First-principles data

Experimentally, Al2Te3 (defect wurtzite) has a density of 4.5 g/cm³. Experimentally, Al2Te3 (phase not stated) has a cohesive energy of 3.36 eV per atom (heats of formation). At the r2SCAN+rVV10 level, Al2Te3 (Cc) shows a ρ$_{calc}$ of 4.55 g cm⁻³ and a cohesive energy (E$_{coh}$) of 3.52 eV atom⁻¹.
According to r2SCAN, FeMnSi$_{2}$ (P2$_{1}$) (treated as non-magnetic) has a heat of formation of -0.23 eV atom⁻¹.
According to PBEsol, CoFeHfH$_{3}$ (C2) has a largest atomic magnetic moment of 1.33 Bohr magnetons, a magnetization of 0.00 T, a modulus of the electron spin polarization P(E$_{F}$) of 0.00 % and a magnetic energy difference ΔE = E$_{other}$ − E$_{FM}$ (lowest-energy other order) of -56 meV per magnetic atom.
According to r2SCAN+rVV10, Al$_{3}$YSe$_{6}$ (C2/c) has an atomic volume of 25.4 Å³ per atom.
According to HSE06, CdBaSe$_{2}$ (Pnma) has a computed E$_{g}$ (direct) of 2.07 eV.
According to r2SCAN+U, Rb$_{2}$CrCl$_{5}$·H$_{2}$O (Pnma) has a computed E$_{g}$ (direct) of 3.13 eV and a computed electronic band gap E$_{g}$ with SOC included of 3.08 eV.
According to an optimally tuned hybrid (PBE-based), Al$_{2}$SiO$_{5}$ (C2/c) has a computed direct–fundamental bandgap difference (optimally tuned hybrid functional) of 0.00 eV, a tuned short-range Fock exchange fraction α of 35.9 % and a spread of the Wannier function used for tuning of 0.79 Å².
At the r2SCAN+U+rVV10 level, Co$_{2}$Ca$_{3}$O$_{5}$Br$_{2}$ (Imm2) shows a ρ$_{calc}$ of 4.32 g cm⁻³.